Calculated properties

Task: estimate the PBEsol result for AgLiNa6S4 [C2/m, no. 12] (+1% isotropic strain within the (010) plane).
Answer: longest distance from Na to its first shell of neighbours 3.491 Å and strain normal to the (010) plane -0.933 %

Task: estimate the r2SCAN result for Na2H3CO4F [P2_1/m, no. 11] (-2% isotropic strain within the (010) plane).
Answer: longest distance from Na to its first shell of neighbours 2.427 Å and strain normal to the (010) plane 1.214 %

Task: estimate the PBE result for monoclinic NaOH (uniaxially strained by -1% along [100]).
Answer: longest distance from Na to its first shell of neighbours 2.440 Å and mean transverse strain 0.261 %

Task: estimate the PBEsol result for NaLiCo2O4 [Pmm2] (-1.6% uniaxial strain along [001]).
Answer: longest distance from Na to its first shell of neighbours 2.294 Å and mean transverse strain 0.303 %

Q: What does PBE give for Na2CO3 [C2/m, no. 12] (+3.6% isotropic strain within the (100) plane)?
A: The longest distance from Na to its first shell of neighbours is 2.824 Å and the strain normal to the (100) plane is -2.046 %.

Task: estimate the PBEsol result for InNa5Se2S2 [P2_1, no. 4] (uniaxially strained by +1% along [001]).
Answer: longest distance from Na to its first shell of neighbours 3.723 Å and mean transverse strain -0.385 %

Task: estimate the PBE result for Na2AgBi3S6 [C2/m] (-0.5% biaxial strain in the (001) plane).
Answer: longest distance from Na to its first shell of neighbours 2.974 Å and strain normal to the (001) plane 0.562 %

Task: estimate the r2SCAN result for Mg2LiNaF6 [Amm2, no. 38] (at 10 GPa).
Answer: longest distance from Na to its first shell of neighbours 2.500 Å and change in volume -10.12 %

Q: What does r2SCAN give for Na2HPO4 [P21] (-1% uniaxial strain along [010])?
A: The longest distance from Na to its first shell of neighbours is 2.781 Å.

Q: What does r2SCAN give for Na2SO4-V (+1.5% isotropic strain within the (001) plane)?
A: The longest distance from Na to its first shell of neighbours is 2.510 Å and the strain normal to the (001) plane is -0.532 %.

Q: What does PBEsol give for Na3SbAs2Cl2 [Fmm2] (at 4.5 GPa)?
A: The longest distance from Na to its first shell of neighbours is 3.286 Å and the change in volume is -12.12 %.

Task: estimate the PBEsol result for Ag5Ir5YNa [Cmm2, no. 35] (at 9 GPa).
Answer: longest distance from Na to its first shell of neighbours 2.946 Å and change in volume -5.871 %

Task: estimate the PBEsol result for NaHZnSiO4 [P2_12_12_1, no. 19] (+2.25% isotropic strain within the (100) plane).
Answer: longest distance from Na to its first shell of neighbours 2.844 Å and strain normal to the (100) plane -1.564 %

Q: What does PBE give for Hf2LaNaO6 [Amm2, no. 38]?
A: The longest distance from Na to its first shell of neighbours is 2.507 Å.

Q: What does PBEsol give for NaCrO2 [C2/m] (+3% biaxial strain in the (001) plane)?
A: The longest distance from Na to its first shell of neighbours is 2.374 Å and the strain normal to the (001) plane is -1.800 %.

Task: estimate the PBE result for Na2AgCuO4 [Amm2] (+0.5% biaxial strain in the (100) plane).
Answer: longest distance from Na to its first shell of neighbours 2.619 Å and strain normal to the (100) plane -0.106 %